Calculated properties

When ZrTi2Ta2N5 (space group R3m) is calculated with PBEsol, the energy of formation is -1.59 eV/atom.
We ran rSCAN on Ta2S5 (space group Cmmm) (remark: doubtful: it includes the strain energy of another functional's geometry) and found that its energy of formation is -0.76 eV/atom.
We ran SCAN on FeNi (space group Pm-3m) (remark: doubtful: it includes the strain energy of another functional's geometry) and found that its energy of formation is -0.01 eV/atom.
We ran revPBE on TaNbC2 (space group Cm) (remark: doubtful: it includes the strain energy of another functional's geometry) and found that its energy of formation is -0.63 eV/atom.
When ReNbSe2Te2 (space group P2/m) is calculated with rev-vdW-DF2, the energy of formation is -0.30 eV/atom.
When TiZrHfN3 (space group I4mm) is calculated with PBEsol, the energy of formation is -1.93 eV/atom.
When MgCdCl4 (space group I-4) is calculated with MACE-MPA-0 (machine-learned potential) (remark: doubtful: it relaxed to a cell whose proportions differ from the given one's by over 8%), the energy of formation is -1.55 eV/atom.
When WMoS2Se2 (space group P-6m2) is calculated with PBE+D3(BJ), the energy of formation is -0.80 eV/atom.
We ran PBE on In2Cu (space group I4/mmm) and found that its energy of formation is 0.10 eV/atom.
When Sn2CuAu (space group Imm2) is calculated with SevenNet-0 (machine-learned potential), the energy of formation is -0.11 eV/atom.
When Sn3Si5C4 (space group P3m1) is calculated with LAK (remark: doubtful: it includes the strain energy of another functional's geometry), the energy of formation is 0.66 eV/atom.
When SnAgLiSb2 (space group P-4m2) is calculated with PBEsol (remark: doubtful: it includes the strain energy of another functional's geometry), the energy of formation is -0.12 eV/atom.
We ran PBE on GaSc6N7 (space group Immm) and found that its energy of formation is -1.62 eV/atom.
We ran r2SCAN on Pb2SbVO6 (space group P4/mmm) (remark: doubtful: it includes the strain energy of another functional's geometry) and found that its energy of formation is -1.68 eV/atom.
We ran LDA on ZrAl2CaO6 (space group P4/mmm) (remark: doubtful: it includes the strain energy of another functional's geometry) and found that its energy of formation is -3.35 eV/atom.
When TiHfN2 (space group P4/mmm) is calculated with LDA, the energy of formation is -2.17 eV/atom.